{"formula": "CaTe", "sg": "Pm-3m", "xc": "rVV10", "remark": "without LO-TO splitting", "highest-frequency Γ mode without LO–TO splitting [cm-1]": 78}
{"formula": "ordered Sn0.5Ge0.5Se0.5Te0.5", "sg": "R3m", "case": "(0001) plane strained biaxially by +3%", "xc": "PET-OMAD-S (machine-learned potential)", "strain energy [meV per atom]": 9.980, "⟨σ∥⟩ (tension positive) [GPa]": 1.854}
{"formula": "NbPd", "sg": "Pmma", "case": "in the VPd lattice", "xc": "r²SCAN", "lowest zone-center optical phonon frequency (negative if imaginary) [cm-1]": 101.4}
{"formula": "ordered Pb2ZnS1.5Se1.5", "sg": "C2/m", "xc": "MACE-MPA-0 (machine-learned potential)", "remark": "without LO-TO splitting", "highest-frequency Γ mode without LO–TO splitting [cm-1]": 260}
{"formula": "MgZn3Te4", "sg": "P-43m", "xc": "PBEsol+D3", "remark": "doubtful: it includes the strain energy of another functional's geometry", "mixing enthalpy with respect to F-43m ZnTe and F-43m MgTe [meV per atom]": 17.80}
{"formula": "ordered PbSnSe0.5STe0.5", "sg": "Cm", "xc": "r2SCAN+rVV10", "mixing enthalpy with respect to Cm Pb2Sn2S3Te and Cm Pb2Sn2Se3Te [meV per atom]": -0.971}
{"formula": "MoSi2C3", "sg": "Imm2", "xc": "HSE06", "mean density of states in a window of roughly ±0.2 eV centred on EF [states/eV per atom]": 0.239}
{"formula": "orthorhombic zinc monoarsenide", "case": "P = 4 GPa", "xc": "r²SCAN", "remark": "doubtful", "computed direct band gap [eV]": 1.185}